DFT results

crystal	system	method	remark	¹⁷O quadrupole coupling C_Q (eQV_zz/h) [MHz]
InGaZnO4 quenched into the amorphous state at 270 K ps⁻¹	O atom (bonded to 1 In, 2 Ga and 1 Zn at 1.87 to 2.32 Å), defect-free, quenched sample 6	LAK on r2SCAN geometries	such values missed their lab check; a learned potential made the glass	-3.37
amorphous In2O3	O atom (bonded to 4 In at 2.14 to 2.29 Å), defect-free, quenched sample 3	LAK on r2SCAN geometries	such values missed their lab check; a learned potential made the glass	-1.81